First-principles data

Formula & System & Theory & Remark & Nearest-neighbor distance from the molecule's Mo to surface H [Å] & Bader charge of the adsorbate [e] \\
\hline
(0001) surface of β-Si3N4 with 6.0 OH and 6.0 NH groups per square nanometre & Mo(C6H6)2 adsorbed, supercell area of 1.50 nm² & r²SCAN+rVV10 & the slab has a lower form & 2.67 & 0.08 \\
SiO2(101) (α-cristobalite, 4.9 Si-H/nm²) & MoOCl4 adsorbed, supercell area of 1.63 nm² & r²SCAN+rVV10 & - & 2.45 & -0.03 \\